Simulation summary

PBEsol gives a (010)-oriented SrCuInSe$_{3}$ surface [No. 11] (t$_{film}$ = 4.0 Å) a CBM depth below vacuum of 3.6 eV.